{"formula": "P2O2Cl2F2", "sg": "P21/m, No. 11", "xc": "r2SCAN+D4", "heat of formation [eV atom⁻¹]": -1.86}
{"formula": "TlPtF6", "sg": "R-3", "xc": "r2SCAN", "heat of formation [eV atom⁻¹]": -1.69}
{"formula": "GaVO4", "sg": "I41md, No. 109", "xc": "r2SCAN+rVV10", "heat of formation [eV atom⁻¹]": -2.29}
{"formula": "SrAgSn", "sg": "P63/mmc, No. 194", "xc": "r2SCAN", "heat of formation [eV atom⁻¹]": -0.51}
{"formula": "Li4Ag2In", "sg": "C2/m, No. 12", "xc": "r2SCAN+rVV10", "heat of formation [eV atom⁻¹]": -0.21}
{"formula": "Y2ReOs3", "sg": "P63/mmc, No. 194", "case": "treated as non-magnetic", "xc": "PBE", "heat of formation [eV atom⁻¹]": -0.28}
{"formula": "Li3Ga", "sg": "Pmma", "xc": "r2SCAN", "heat of formation [eV atom⁻¹]": -0.21}
{"formula": "BaSnS3", "sg": "Pnma, No. 62", "xc": "r2SCAN", "heat of formation [eV atom⁻¹]": -1.33}
{"formula": "Bi2CuO4", "sg": "I4cm, No. 108", "xc": "r2SCAN", "heat of formation [eV atom⁻¹]": -1.07}
{"formula": "BaGa2O4", "sg": "P6322", "xc": "PBE", "heat of formation [eV atom⁻¹]": -2.18}
{"formula": "LiAlS2", "sg": "R32", "xc": "r2SCAN", "heat of formation [eV atom⁻¹]": -1.36}
{"formula": "rhombohedral La2NiMnO6", "sg": "R-3, No. 148", "xc": "r2SCAN+rVV10", "heat of formation [eV atom⁻¹]": -2.91}